First-principles data

Task: estimate the PET-OMat-S (machine-learned potential) result for InAlO3 (P63/mmc).
Answer: minimum optical phonon frequency ω$_{min}$ at the Γ point (imaginary modes negative) 91.29 1/cm

Task: estimate the DFT (PBEsol) result for a free-standing 2D crystal of lead(II) selenide.
Answer: minimum optical phonon frequency ω$_{min}$ at the Γ point (imaginary modes negative) 36.48 1/cm

Q: What does DFT (PBEsol) give for Ga$_8$As$_7$P (P3m1, trigonal)?
A: The minimum optical phonon frequency ω$_{min}$ at the Γ point (imaginary modes negative) is 30.33 1/cm.

Q: What does PET-MAD-S 1.6 (machine-learned potential) give for NaAsTe$_2$ (P4/mbm, tetragonal)?
A: The minimum optical phonon frequency ω$_{min}$ at the Γ point (imaginary modes negative) is -137.8 1/cm.

Task: estimate the PET-OMat-S (machine-learned potential) result for MnGa$_2$Al (Fm$\bar{3}$m, cubic) (remark: not the ground state).
Answer: minimum optical phonon frequency ω$_{min}$ at the Γ point (imaginary modes negative) -38.28 1/cm

Task: estimate the DFT (r2SCAN) result for Cr$_3$TaCN$_3$ (P3m1, trigonal) (+1.6% uniaxial strain parallel to [0001]).
Answer: minimum optical phonon frequency ω$_{min}$ at the Γ point (imaginary modes negative) 142.3 1/cm

Task: estimate the PET-OMAD-S (machine-learned potential) result for W$_3$Ag (P2/m, monoclinic).
Answer: minimum optical phonon frequency ω$_{min}$ at the Γ point (imaginary modes negative) 41.68 1/cm

Task: estimate the EAM (force field) result for dhcp Al (P63/mmc) (+2% biaxial strain in the (0001) plane).
Answer: minimum optical phonon frequency ω$_{min}$ at the Γ point (imaginary modes negative) 65.29 1/cm

Task: estimate the MACE-MPA-0 (machine-learned potential) result for TiScO$_3$ (R3c, rhombohedral).
Answer: minimum optical phonon frequency ω$_{min}$ at the Γ point (imaginary modes negative) 187.4 1/cm

Q: What does DFT (r2SCAN) give for AlGa$_2$As$_3$ (P3m1, trigonal)?
A: The minimum optical phonon frequency ω$_{min}$ at the Γ point (imaginary modes negative) is 57.76 1/cm.

Q: What does SevenNet-0 (machine-learned potential) give for CaPbHf$_2$O$_6$ (P4/mmm, tetragonal)?
A: The minimum optical phonon frequency ω$_{min}$ at the Γ point (imaginary modes negative) is -140.6 1/cm.

Q: What does PET-OMAD-S (machine-learned potential) give for Ta2ZrMoC2 (P3m1)?
A: The minimum optical phonon frequency ω$_{min}$ at the Γ point (imaginary modes negative) is 43.38 1/cm.

Q: What does revPBE give for AgBiS2 (R-3m)?
A: The minimum optical phonon frequency ω$_{min}$ at the Γ point (imaginary modes negative) is 59.98 1/cm.

Task: estimate the DFT (PBEsol) result for Hg2SSe (P-4m2).
Answer: minimum optical phonon frequency ω$_{min}$ at the Γ point (imaginary modes negative) 19.04 1/cm

Task: estimate the PET-OMat-S (machine-learned potential) result for GdTaP$_2$Cl$_2$ (R$\bar{3}$m, rhombohedral).
Answer: minimum optical phonon frequency ω$_{min}$ at the Γ point (imaginary modes negative) -103.9 1/cm

Q: What does DFT (PBE) give for ZrHfO4 (P-4m2) (+2% biaxial strain in the (001) plane, other dimensions held)?
A: The minimum optical phonon frequency ω$_{min}$ at the Γ point (imaginary modes negative) is -56.22 1/cm.

Task: estimate the Stillinger-Weber (force field) result for CdHgSTe (P3m1) (+1% uniaxial strain along [0001], other dimensions held).
Answer: minimum optical phonon frequency ω$_{min}$ at the Γ point (imaginary modes negative) 55.58 1/cm

Task: estimate the DFT (r2SCAN) result for Ge5Sn7 (P3m1).
Answer: minimum optical phonon frequency ω$_{min}$ at the Γ point (imaginary modes negative) 27.41 1/cm

Task: estimate the SevenNet-l3i5 (machine-learned potential) result for BiInO$_2$S (I4mm, tetragonal).
Answer: minimum optical phonon frequency ω$_{min}$ at the Γ point (imaginary modes negative) -81.94 1/cm

Task: estimate the DFT (PBEsol) result for Ca$_2$SeTe (R3m, rhombohedral).
Answer: minimum optical phonon frequency ω$_{min}$ at the Γ point (imaginary modes negative) 26.56 1/cm

Task: estimate the PET-OMat-S (machine-learned potential) result for KFeTi$_2$O$_6$ (P4/mmm, tetragonal).
Answer: minimum optical phonon frequency ω$_{min}$ at the Γ point (imaginary modes negative) -181.1 1/cm

Q: What does MACE-MPA-0 (machine-learned potential) give for rutile NiF2 (P42/mnm) (+0.8% biaxial strain in the (001) plane)?
A: The minimum optical phonon frequency ω$_{min}$ at the Γ point (imaginary modes negative) is 53.86 1/cm.

Q: What does DFT (PBE) give for a free-standing 2D crystal of cobalt(II) chloride (isotropic in-plane strain of +2.4%)?
A: The minimum optical phonon frequency ω$_{min}$ at the Γ point (imaginary modes negative) is 146.6 1/cm.

Q: What does GFN1-xTB (tight binding) give for InGa$_3$Al$_2$P$_6$ (P3m1, trigonal)?
A: The minimum optical phonon frequency ω$_{min}$ at the Γ point (imaginary modes negative) is 38.05 1/cm.

Q: What does DFT (PBEsol) give for MgScGaC$_2$ (P$\bar{4}$m2, tetragonal) (remark: doubtful)?
A: The minimum optical phonon frequency ω$_{min}$ at the Γ point (imaginary modes negative) is -72.07 1/cm.

Q: What does DFT (r2SCAN) give for R8 silicon (R$\bar{3}$, rhombohedral) (+0.5% uniaxial strain parallel to [0001])?
A: The minimum optical phonon frequency ω$_{min}$ at the Γ point (imaginary modes negative) is 152.2 1/cm.

Q: What does PET-OMAD-S (machine-learned potential) give for rubidium azide (P4/mmm, tetragonal)?
A: The minimum optical phonon frequency ω$_{min}$ at the Γ point (imaginary modes negative) is 100.2 1/cm.

Q: What does DFT (PBEsol) give for magnesium germanium nitride (R$\bar{3}$m, rhombohedral) (biaxial ε$_∥$ = -1%, (0001) plane)?
A: The minimum optical phonon frequency ω$_{min}$ at the Γ point (imaginary modes negative) is 220.4 1/cm, the average electronic part of the relative permittivity is 6.203, the directionally averaged long-wavelength refractive index is 2.491 and the signed birefringence (n$_ε$ − n$_ω$) is -0.181.

Task: estimate the rigid-ion Morse (force field) result for Ba$_2$TiSnO$_6$ (Fm$\bar{3}$m, cubic) (at a pressure of 6 GPa).
Answer: minimum optical phonon frequency ω$_{min}$ at the Γ point (imaginary modes negative) 131.8 1/cm

Q: What does DFT-LDA give for carbon (R$\bar{3}$m, rhombohedral)?
A: The minimum optical phonon frequency ω$_{min}$ at the Γ point (imaginary modes negative) is 31.26 1/cm.

Task: estimate the MACE-MPA-0+D3(BJ) (machine-learned potential) result for MoSSe (P$\bar{6}$m2, hexagonal) (biaxial ε$_∥$ = +1%, (0001) plane).
Answer: minimum optical phonon frequency ω$_{min}$ at the Γ point (imaginary modes negative) 21.37 1/cm

Task: estimate the CHGNet 0.3.0 (machine-learned potential) result for SrFe2O3 (Cmmm) (remark: doubtful: it relaxed to a cell whose proportions differ from the given one's by over 8%).
Answer: minimum optical phonon frequency ω$_{min}$ at the Γ point (imaginary modes negative) -68.77 1/cm